First-principles data

- bare Cu(100), reaction H2 → H* + H*, 1.01 nm² cell: r²SCAN+rVV10 transition-state distance of the cleaved H-H bond 1.08 Å, lower bound on the imaginary frequency of the transition state 911 cm⁻¹, ZPE correction to E_TS (reference: separated reactants) -0.02 eV
- WSi₂ (I4/mmm), (211) slab, outer planes as cut: Si/Si/W/Si at depths of 0.0/0.5/0.9/1.4 Å, axes: 3.2 × 3.2 × 7.9 Å: rev-vdW-DF2 (remark: not checked against measurements) work function 5.21 eV [expt.: WSi2 (I4/mmm): work function = 4.7 eV (300 K)]
- amorphous In-Ga-Zn-O (In:Ga:Zn = 2:3:1), Zn atom (bonded to 4 O; 3.73 Å from the defect) at an O vacancy holding one H (charge -1; as H on metal; the missing O was bonded to 1 In and 2 Ga; nearest metals Ga at 1.8 Å, Ga at 1.8 Å, In at 2.1 Å, Ga at 3.6 Å and Ga at 3.6 Å): HSE06 on r²SCAN geometries (remark: such values missed their lab check; a learned potential made the glass; it may ionize in a larger cell; metals trap two of the electrons, and in HSE06 such forms are almost never as stable as charge +1) ⁶⁷Zn quadrupole coupling C_Q (eQV_zz/h) 21.2 MHz
- CH₃N(CH)CH₃* → CH₃N(CH)CH₂* + H* on Ir(111): RPBE//rev-vdW-DF2 reaction barrier measured from the adsorbed reactant 0.98 eV
- amorphous SiOCN with 11% H (modelled as Si40O40N18C10H14), one H2 molecule: r²SCAN+rVV10 (remark: not checked against measurements; the glass is a bond-switching model; in some cells the top is approximate, as no saddle converged, or one of the path's saddles is unconfirmed, so the barrier may be too low) median permeation activation energy E_P (5 cells, maximum along the most favorable pathway through the glass, measured from the free gas) 0.23 eV, ZPVE-corrected permeation energy barrier (top of the easiest percolation path through the glass, free gas taken as zero, median over 5 cells) 0.36 eV, diffusion energy barrier ΔE_diff (top of the easiest pathway through the glass, with the lowest-energy site as zero), median value for 5 cells 0.37 eV, migration energy E_m including zero-point energy (highest point of the easiest path across the glass, relative to the most stable site, 5-cell median) 0.45 eV
- silicon dangling bond (three carbon neighbors) with added hydrogen near the interface between SiO₂ and the polar faces of 4H-SiC, 0.8 Å into the 4H-SiC from interface 1, the Si face, (0001), of 4H-SiC against SiO2: HSE06 (remark: one site in one model; a lower structure may be missing; this method missed its lab check) binding energy (positive if bound) relative to interstitial H 7.0 Å into the 4H-SiC (Fermi level at the VBM of 4H-SiC) 0.22 eV, binding energy (positive if bound) relative to interstitial H 7.0 Å into the 4H-SiC (Fermi level at mid-gap of 4H-SiC) 3.35 eV, binding energy (positive if bound) relative to interstitial H 7.0 Å into the 4H-SiC (Fermi level at the CBM of 4H-SiC) 2.31 eV
- formation of [MoO₂(H₂PO₄)₂(OH)(H₂O)]⁻ and H₂O from [MoO₂(HPO₄)(OH)(H₂O)₂]⁻ and H₃PO₄ in aqueous media, ligand, in any protonation state: phosphate: r²SCAN-D4/SMD//B3LYP-D4 with no outer waters (remark: not checked against measurements, and ωB97M-V/SMD's mean absolute error on binding constants is 8.1 log units) decimal logarithm of the equilibrium constant K at 25 °C 4.5
- monoclinic HfO₂ (P2₁/c), Coᵢ, in its lowest form at each charge: DD-r²SCAN (remark: the supercell may bias an open shell's anisotropy; not checked against measurements) change in formation energy per unit tensile biaxial strain in the (001) plane for charge state +1 with the Fermi level at the valence band maximum -79 meV/%, strain coefficient of the formation energy for uniaxial stress along [100], tension positive, charge state q = +1, E_F = VBM -22 meV/%
- InGaZnO4 (P2/m), N on O's site next to Zn on Ga's site, Ga and Zn ordered in rows, charge +1, spin 1/2, on the O site with 2 Ga and 2 Zn at a mean 1.99 Å, about Cs symmetry, nucleus: In with 6 O at 2.11 to 2.21 Å, 2.97 Å from the atom with the most spin: DD-PBE0 on HSE06 geometries (remark: this charge is never the stable one; the isotropic part lacks core polarization) isotropic part of the ¹¹⁵In hyperfine interaction -37.2 MHz, ¹¹⁵In dipolar hyperfine coupling T (A∥ = A_iso + 2T) -0.84 MHz
- gaseous Te(OH)⁻, singlet, anion of: hydroxotellurium: ωB97X-D3(BJ) interatomic distance d(Te-O) 2.059 Å
- 2H-AlN, V_Al-V_N associate, charge +1, spin 1/2, about C1 symmetry, nucleus: Al with 4 N at 1.87 to 1.89 Å, 1.88 Å from the atom with the most spin: PBEsol on HSE06 geometries (remark: the isotropic part lacks core polarization) ²⁷Al isotropic hyperfine coupling constant -18.5 MHz, axial hyperfine coupling constant b of ²⁷Al with A∥ = a + 2b 1.41 MHz
- reaction TiH(N(CH3)2)2Cl* + H* → Ti(N(CH3)2)2Cl* + H2* on Al-terminated γ-TiAl(110): RPBE//rev-vdW-DF2 (remark: the saddle is only one stage's, and another may be higher; DFT didn't follow the whole path) activation energy E_a (reference: reactants adsorbed separately) 1.33 eV
- 4H-SiC (P63mc), N on C's site next to a vacancy of C, 4H polytype, charge -1, on the C site with 4 Si at 1.89 Å and the C site with 4 Si at 1.88 to 1.90 Å, atom: Si with 2 C at 2.15 to 2.16 Å, 3 Si at 2.32 to 2.42 Å and 1 N at 2.67 Å, 1.1 Å from the defect: PBEsol ΔSCF on r²SCAN geometries (remark: such values missed their lab check; the frozen core may make Si's shifts 10 to 20% too large) ΔE_B(Si 2p) relative to the same site in the perfect lattice -1.25 eV, Si 2p core-level shift with respect to the site-averaged pristine bulk value -1.23 eV
- the gas-phase dissociation Fe(dmbd)(CO)2 → Fe(CO)2 + dmbd, dmbd: 2,3-dimethylbutadiene: PBE0-D3(BJ)//ωB97X-D3(BJ) (remark: not checked against measurements; a ground state's spin is unsure) BDE(0 K) 2.06 eV
- F-loss channel forming CrOF₃⁻ in DEA to gaseous CrOF₄: B2GP-PLYP-D3(BJ)//ωB97X-D3(BJ) (remark: not checked against measurements) thermodynamic energy threshold E_thr at 0 K -0.80 eV
- isolated Si⁰–V⁰ atom pair, lowest electronic state found, spin-unrestricted: scalar-relativistic Hartree-Fock (remark: unlike r2SCAN's) N_α − N_β at R = 0.4 Å 3, N_α − N_β at R = 0.45 Å 3, N_α − N_β at R = 0.6 Å 3, N_α − N_β at R = 0.8 Å 5, N_α − N_β at R = 0.9 Å 5
- clean (100)-oriented TiN surface, surface Ti atom (bonded to H and 5 N; 0.1 Å below the adsorbate-free surface's top heavy atom) beside intact adsorbed SiH(NMe2)3, coverage 0.86 per nm²: r²SCAN ΔSCF on r²SCAN+rVV10 geometries (remark: its lab check passed, but had no case like this) XPS chemical shift of Ti 2p3/2 from the substrate component 0.04 eV, initial-state part of BE(Ti 2p3/2) − BE(substrate Ti 2p3/2) 0.09 eV, final-state component of the Ti 2p3/2 CLS (referenced to the substrate line) -0.05 eV
- amorphous In-Ga-Zn-O (In:Ga:Zn = 1:4:1), Ga atom (neighbours O at 1.83, 1.86, 1.86 and 1.89 Å; nearest metal Ga at 2.82 Å; 2.0 Å from the defect) at an O vacancy (charge +1; the missing O was bonded to 1 In and 2 Ga; nearest metals Ga at 1.8 Å, Ga at 2.0 Å, In at 3.1 Å, Ga at 3.2 Å and Zn at 3.3 Å): HSE06 on r²SCAN geometries (remark: not checked against measurements; a learned potential made the glass; this method's Ga and In couplings were 30 to 70% too small in two measured radicals; the isotropic part lacks core polarization; this form is never the stable one in HSE06) ⁶⁹Ga Fermi-contact hyperfine constant 98.0 MHz, ⁶⁹Ga hyperfine tensor principal component with the smallest absolute value 85.0 MHz, ⁶⁹Ga HFC tensor principal value of intermediate magnitude 88.0 MHz, largest-magnitude principal value of the ⁶⁹Ga hyperfine tensor 120 MHz
- unsupported ultrathin film of rutile-phase TiO₂ (P42/mnm) consisting of 6 cation planes parallel to (101), 2×1 cell, with 7 H2O taken up on each face per 50 Å² cell: r²SCAN+rVV10 (remark: the same calculation in HSE06 missed its lab check; some molecules are loosely bound and turn easily; sensitive to the arrangement of H; the k-mesh can miss a band edge) depth of the bulk valence band maximum below the higher of the two surface vacuum levels 6.86 eV, depth of the bulk valence band maximum below the lower of the two surface vacuum levels 6.74 eV
- CH₃NH₂ adsorbed on the Al/Ir termination of IrAl(110): rev-vdW-DF2 change in zero-point vibrational energy (ZPVE) upon adsorption 0.1 eV, total net Bader charge summed over the adsorbate atoms 0.16 e, adsorbate-induced work function change, one adsorbate per 1.02 nm² -1.01 eV, harmonic ν_max of the adsorbate 3379 cm⁻¹
- a-InGaO (In:Ga = 1:2), O atom (bonded to 1 In and 2 Ga; 3.08 Å from the defect) at interstitial H (charge -1; as a hydroxyl; nearest metals Ga at 2.3 Å, Ga at 2.6 Å, Ga at 2.7 Å, In at 2.8 Å and Ga at 3.1 Å): HSE06 on r²SCAN geometries (remark: such values missed their lab check; a learned potential made the glass; metals trap two of the electrons, and in HSE06 such forms are almost never as stable as charge +1; includes a lasting rearrangement of the glass) NQCC C_Q for ¹⁷O 5.34 MHz
- bare Mo(110), reaction Ru(tmm)(CO)3 → Ru(tmm)(CO)2* + CO* (Ru(tmm)(CO)3 = tricarbonyl(trimethylenemethane)ruthenium) at a full inhibitor layer of acetic acid (bound by AcOH → C2H3O* + O* + ½ H2; 3.9 per nm²), 1.54 nm² cell: optB88-vdW//r²SCAN+rVV10 (remark: not checked against measurements) reaction energy to the adsorbed products, relative to the separated reactants -0.62 eV
- CH₃* decomposition to CH₂* + H* on the Si termination of C49-TiSi₂(021) in the a < c < b cell setting: optB88-vdW//rev-vdW-DF2 (remark: the same calculation in rev-vdW-DF2 missed its lab check) reaction barrier measured from the adsorbed reactant 0.94 eV
- α-Ge, F_Ge: DD-RSH-CAM (remark: this charge state isn't settled) shortest F–Ge separation, defect charge -3 1.80 Å, displacement of F from the lattice site in charge state -3 1.42 Å
- diamond cubic Si, Al_Si-Niᵢ associate, in its lowest form at each charge: DD-r²SCAN (0/-) charge transition level above the VBM 0.62 eV, dε(0/-1)/dP, referenced to the VBM -12 meV/GPa, ∂(E_CBM − ε(0/-1))/∂P -5 meV/GPa
- tetragonal P4mm BaTiO₃(001) ferroelectric capacitor with Ag(001) electrodes under short-circuit boundary conditions, 16 cation planes thick, ending in TiO2 below and BaO above, fcc Ag strained to fit the film, abrupt single-domain model, polarized toward the top interface, reached by spontaneous reversal from the opposite polarity: r²SCAN+rVV10 (remark: not checked against measurements; carriers spilled into the film in r2SCAN+rVV10, so barriers and fields reflect a pinned band edge, not the interface) internal electric field along the film normal (positive along the polarization) 0.1 MV/cm
- Cu_4 cluster on α-cristobalite SiO₂(101) functionalized with Cl at 4.9 per nm², unreacted with the surface: PBEsol (remark: the same calculation in r2SCAN+rVV10 missed its lab check; rests on an intact structure that is metastable against reacting with the surface; the flat form isn't level) energy of the heaped or upright form less the flat-lying form 0.23 eV
- Si/Sn co-doped tetragonal HfO₂ (P42/nmc) with 3.12% Si and 3.12% Sn on the cation sites, stress-free, one quasi-random Hf30SiSnO64 cell: LDA (remark: not checked against measurements; the tetragonal cell is distorted, and is tetragonal only on average) shortest edge length of the pseudo-cubic unit cell 5.002 Å, second-longest pseudocubic lattice parameter 5.019 Å, max(a_pc, b_pc, c_pc) 5.128 Å
- amorphous In-Ga-Zn-O (In:Ga:Zn = 3:2:1), O atom (of those within 4 Å) whose 1s level changes most at an O vacancy holding one H (charge +1): LAK ΔSCF on r²SCAN geometries (remark: not checked against measurements; a learned potential made the glass; some sites include a lasting rearrangement of the glass) site-to-site variation (1σ) in the O 1s core-level shift across 6 sites 0.65 eV
- cyclo[CH2CH2CH2CHCH] adsorbed on Sc/Si-terminated ScSi(010) (axes c < a < b): detailed balance with unit sticking on rev-vdW-DF2 (remark: this method missed its lab check on binding energies; the program warned about an electronic state) log10 k_des(200 °C) in s⁻¹ 8.0, log10 k_des(300 °C) in s⁻¹ 9.6, log10 k_des(400 °C) in s⁻¹ 10.7
- polar orthorhombic (Pca21) HfO₂ with Sr on 3.12% of the cation sites and compensating vacancies on 1.56% of the O sites, (111) film at +3% biaxial strain, one quasi-random Hf31SrO63 cell, single domain, axis 1 the long one and 3 along the polarization as counted from fluorite: r²SCAN+rVV10 clamped-ion elastic constant C33 420 GPa
- the gas-phase dissociative electron attachment e⁻ + SiH3(iPr-amd) → SiH2(iPr-amd) + H⁻, iPr-amd: N,N'-diisopropylacetamidinato: PBE0-D3(BJ)//ωB97X-D3(BJ) (remark: not checked against measurements) thermodynamic energy threshold E_thr at 0 K 2.95 eV